Simulation summary

monoclinic Ga2SeTe2 (Cc, #9), P replacing Se (P_Se), substituted fraction x = 1/6 by r2SCAN+D3(BJ)-ATM => net spin magnetic moment per cell 1 Bohr magnetons, maximum spin magnetic moment on a single atom 0.446 Bohr magnetons
rhombohedral AgInSe2 (R-3m, #166), C replacing Se (C_Se), 7.14% C substitution by DFT (PBEsol) => electronic density of states near the Fermi level (within about 0.4 eV) 0.423 states/eV per atom
Cu4InSb (F-43m), neutral Cu-on-In antisite, 24-atom cell, from the pure elements by MACE-MPA-0 (machine-learned potential) => formation enthalpy 0.1 eV
cubic CuBC4N4 (P-43m, #215), Ta replacing Cu (Ta_Cu), substituted fraction x = 1/4 by DFT-LDA => computed max. energy gap near E_F 1.520 eV, computed HOMO-LUMO gap 0.738 eV
orthorhombic MgSi2O5 (Cmcm, #63), (001) surface, thickness t = 4.8 Å by HSE12s => EA 3.5 eV
LaSe2 (C2/m), neutral Cu interstitial, 24-atom cell, Se-rich by DFT (PBEsol) => formation enthalpy 1.7 eV
hexagonal MgTi4InC2 (P-6m2, #187), neutral Ti-on-In antisite defect (Ti_In), relative to the pure elements, supercell of 32 atoms by r2SCAN meta-GGA => formation enthalpy 1.2 eV
HfTiTe4 (P-3m1), As substituting for Te (site 2 of 4), 1 in 24 by r2SCAN+D3(BJ) => substitutional energy 0.8 eV
ScAu4 (C2/m), neutral Au vacancy, 30-atom cell by DFT-LDA (remark: doubtful: the average over energy may be far from the value at the Fermi level itself, and can even change the other way) => electronic density of states near the Fermi level (within about 0.4 eV) 0.328 states/eV per atom
orthorhombic NbFeGe (Pnma, #62), (010) surface, thickness t = 7.6 Å by r2SCAN meta-GGA => computed electronic band gap 0.0 eV
monoclinic MnGa2O4 (C2/m, #12) by r2SCAN meta-GGA (remark: not the ground state; doubtful) => direction-averaged hole mass m_h (harmonic mean) 1.517 mₑ
monoclinic SbTeBr (C2/m, #12), neutral vacancy on the Te sublattice (V_Te), relative to the pure elements, supercell of 36 atoms by rVV10 => formation enthalpy 1.3 eV
Ba2Au3InGa4 (P-4m2), neutral Ga-on-Au antisite (5-fold site), 30-atom cell by r2SCAN meta-GGA => mean outward relaxation of the nearest neighbours around the defect -0.053 Å, largest displacement of a host atom 0.152 Å
rhombohedral BaCaIrGa (R3m, #160) by PET-OMat-S (machine-learned potential) (remark: without LO-TO splitting) => top zone-centre optical mode 209 cm-1
InGa5Se5S (Cm), sheet, 1 layer by rVV10 (remark: doubtful) => direction-averaged hole mass m_h (harmonic mean) 3.538 mₑ
tetragonal BaZn2Bi2 (I4/mmm, #139), (100) surface, thickness t = 7.5 Å by BLYP => surface energy σ 0.3 J/m2